Calculated properties

| Formula | Symmetry | Case | Theory | Remark | Result |
|---|---|---|---|---|---|
| CH₂CNCH* → CHCNCH* + H* on Ir(111) | - | - | harmonic transition-state theory on r2SCAN+rVV10//rev-vdW-DF2 | the same calculation in rev-vdW-DF2 missed its lab check on barriers | log10 of the forward rate constant in s⁻¹ (200 °C) 10.7; log10 of the forward rate constant in s⁻¹ (300 °C) 11.1; log10 of the forward rate constant in s⁻¹ (400 °C) 11.4; log10 of the backward rate constant in s⁻¹ (300 °C, per site at unit coverages) 7.2 |
| bare non-crystalline InGaZnO₄ | - | surface In atom (bonded to 4 O, and to O of the adsorbate; 1.1 Å below the adsorbate-free surface's top heavy atom) beside reacted HCOOH (split into CHO2 (on In and Zn) and H (on O)), coverage = 0.86/nm2 | HSE06 ΔSCF on r2SCAN+rVV10 geometries | its lab check passed, but had no case like this; one small patch, and a learned potential made the glass; other products may be lower | core-level In 3d5/2 binding-energy shift (relative to the substrate's own line) 0.46 eV |
| Si-N cleavage reaction in the SiN_x wet etch by aqueous HF (model cluster Si(NH₂)₃-NHSiF₃) | - | 3 additional explicit H₂O, etchant at 1 mol L⁻¹, associative reaction path | ωB97M-V/C-PCM//B3LYP-D4 | this method missed its lab check; in ωB97M-V/SMD it lies below a neighboring minimum, so is no barrier from that side | Gibbs energy of the second transition state relative to the separated reactants (2 H transfers, 25 °C) -7.3 kJ/mol |
| the gas-phase dissociative electron attachment e⁻ + TaCl4(StBu) → TaCl3(StBu)⁻ + Cl | - | - | B2GP-PLYP-D3(BJ)//ωB97X-D3(BJ) | not checked against measurements | thermochemical threshold energy at 0 K 2.19 eV |
| klockmannite copper(II) selenide | P6₃/mmc | relaxed using the r2SCAN functional | HSE06 | - | product ρλ of resistivity and mean free path (constant mean free path, along a) 17.7 ×10⁻¹⁶ Ω m²; product ρλ of resistivity and mean free path (constant mean free path, along c) 110 ×10⁻¹⁶ Ω m²; product ρλ of resistivity and mean free path (constant mean free path, from the conductivity's mean over directions) 24.6 ×10⁻¹⁶ Ω m² |
| α-cristobalite SiO2(101) with 4.9 single silanols per nm² | - | band of the O-H stretch of weakly hydrogen-bonded OH bonded to Si (the lower in wavenumber of 2 such; one mode per cell) at the reacting site after the step O-H* + HfCl4 → O-HfCl3* + HCl, 1.6 nm² cell | rev-vdW-DF2 | the product may have lower forms | mean length of the stretching bonds 0.981 Å |
| an isolated pair of neutral Cr and Bi atoms | - | lowest electronic state found, positive if the Bi end is positive | scalar-relativistic r2SCAN | - | dipole moment (1.3 Å apart) -1.12 D; dipole moment (1.4 Å apart) -0.86 D; dipole moment (1.5 Å apart) -0.54 D; dipole moment (1.6 Å apart) -0.97 D; dipole moment (1.8 Å apart) -2.12 D; dipole moment (2 Å apart) -2.81 D |
| gas-phase dissociative electron attachment e⁻ + InMe2(CH2Ph) → InMe2 + CH2Ph⁻ | - | - | B2GP-PLYP-D3(BJ)//ωB97X-D3(BJ) | not checked against measurements | thermochemical threshold energy at 0 K 1.43 eV |
| zincblende indium phosphide | - | Si interstitial, in the q = +2 charge state | r2SCAN | - | distance from Si to P (the 4 nearest P) 2.44 Å; stretching force constant between Si and P (the 4 nearest P) 1.9 eV/Å²; distance from Si to In (the 6 nearest In) 3.17 Å; stretching force constant between Si and In (the 6 nearest In) 2.1 eV/Å² |
| electron-attachment-induced dissociation of gaseous GaH into Ga⁻ and a neutral hydrogen atom | - | - | CCSD(T)//ωB97X-D3(BJ) | not checked against measurements; an atom's spin-orbit lowering may be too small | thermochemical threshold energy at 0 K 2.55 eV |
| overlayer of NH₂ on Si-terminated Mo₅Si₃(110) | - | surface cell area 1.01 nm² | rev-vdW-DF2 | - | work function (8.0 per nm²) 3.07 eV; mean Bader charge per adsorbate (8.0 per nm²) -0.64 e; work function (14.9 per nm²) 2.46 eV; mean Bader charge per adsorbate (14.9 per nm²) -0.69 e |
| the gas-phase dissociative electron attachment e⁻ + InF2Br → InF2⁻ + Br | - | - | PBE0-D3(BJ)//ωB97X-D3(BJ) | not checked against measurements | thermochemical threshold energy at 0 K 0.02 eV |